Ti [P6$_3$/mmc, No. 194], P bound to a monovacancy by RPBE on rescaled r²SCAN geometries (remark: not checked against measurements) => base-10 logarithm of the number of vacancies per host atom needed to bind half of the phosphorus atoms at 100 °C -36.6, base-10 logarithm of the number of vacancies per host atom needed to bind half of the phosphorus atoms at 400 °C -20.6, base-10 logarithm of the number of vacancies per host atom needed to bind half of the phosphorus atoms at 800 °C -13.2
IrO$_2$ [P4$_2$/mnm, No. 136], bound P–vacancy pair, with the vacancy on the Ir site, by PBEsol on rescaled r²SCAN geometries (remark: not checked against measurements) => base-10 logarithm of the number of vacancies per host atom needed to bind half of the phosphorus atoms at 100 °C -100.8, base-10 logarithm of the number of vacancies per host atom needed to bind half of the phosphorus atoms at 400 °C -56.0, base-10 logarithm of the number of vacancies per host atom needed to bind half of the phosphorus atoms at 800 °C -35.3